| Crystal | Symmetry | Case | Functional | Remark | Result |
|---|---|---|---|---|---|
| Y3AsTe2 | P-3m1 | -0.75% isotropic strain within the (0001) plane | r²SCAN | - | relative change in the (0001) interplanar spacing 0.791 % |
| GaZnPt6 | Cmmm | - | PET-OMat-S (machine-learned potential) | - | cell volume per atom 15 Å³ per atom |
| ordered AlAs0.2Sb0.8 | Imm2 | under an applied pressure of 0.5 GPa | GGA-PBEsol | - | calculated energy gap 0.9 eV |
| CuGaC4PN3 | R3m | - | GGA-PBEsol | - | bulk modulus B 50 GPa |
| B4P2NSb | P-4m2 | - | GGA-PBEsol | - | calculated energy gap 0.0 eV |
| Hf2Ti2P | P-3m1 | - | MGGAC | - | average DOS within approximately ±0.2 eV of the Fermi level 0.694 states/eV per atom |
| ordered AlSe0.25S0.75 | Cm | - | HSE06+D3(BJ) | - | minimum optical phonon frequency ω_min at the Γ point (imaginary modes negative) 72.10 cm-1 |
| Hf2SSe3 | P-1 | - | r²SCAN+rVV10 | - | minimum optical phonon frequency ω_min at the Γ point (imaginary modes negative) 53.93 cm-1 |
| Cu4Si | I4/m | +0.75% uniaxial strain parallel to [001] | OFR2 | - | cell volume per atom 12 Å³ per atom |
| ordered Mg0.25Zn0.75S0.5Te0.5 | C2 | +1.6% uniaxial strain parallel to [100] | PET-OMat-S (machine-learned potential) | - | cell volume per atom 26 Å³ per atom |
| Rh2SbAsSe2 | P21 | - | r²SCAN+SOC | - | orientationally averaged effective hole mass (harmonic average) 0.357 m_e; ΔH_mix relative to RhSbSe (P213) and RhAsSe (P213) 26.19 meV per atom |
| RbNiAsF6 | P3 | on the lattice of RbNiSbF6 | r²SCAN+rVV10 | doubtful: it relaxed to a cell whose proportions differ from the given one's by over 8% | calculated energy gap 3.1 eV |